{"compound": "orthorhombic perovskite yttrium scandate", "system": "+4.5% biaxial strain in the (001) plane, other dimensions held", "method": "GGA-PBE", "electron effective mass [m_e]": 1.86}
{"compound": "CaGa2GeO6", "space_group": "R-3", "system": "at 3 GPa", "method": "r²SCAN", "electron effective mass [m_e]": 0.37}
{"compound": "Fe₂O₆PbTi", "space_group": "R3", "method": "PBE+U", "remark": "doubtful", "electron effective mass [m_e]": 7.09}
{"compound": "K₂LiS₄V", "space_group": "Fddd", "method": "TPSS", "electron effective mass [m_e]": 1.76}
{"compound": "As₃Ga₃In₂P₂", "space_group": "Imm2", "system": "at 4 GPa", "method": "LDA", "electron effective mass [m_e]": 0.05}
{"compound": "Ba₂O₆SnTi", "space_group": "P4/mmm", "method": "PBEsol+U", "electron effective mass [m_e]": 0.31}
{"compound": "O₉TeW₂", "space_group": "Cmmm", "system": "+4.5% shear strain between [100] and [001]", "method": "GGA-PBE", "remark": "doubtful", "electron effective mass [m_e]": 0.26}
{"compound": "GeI₂LaSc", "system": "2D sheet, on the lattice of LaYGeI2", "method": "GGA-PBE", "electron effective mass [m_e]": 0.35}
{"compound": "O₆PbSr₂Zr", "space_group": "Fm3̄m", "method": "SCAN", "electron effective mass [m_e]": 0.37}
{"compound": "Li₂NbO₆V", "space_group": "P4/m", "method": "GGA-PBEsol", "remark": "doubtful", "electron effective mass [m_e]": 0.47}
{"compound": "Ge₂Si", "space_group": "Imm2", "system": "at 4 GPa", "method": "LDA", "remark": "doubtful", "electron effective mass [m_e]": 0.25}
{"compound": "Al₂GaN₄Y", "space_group": "P4̄2m", "system": "+3.6% shear strain between [110] and [001]", "method": "RPBE", "electron effective mass [m_e]": 0.24}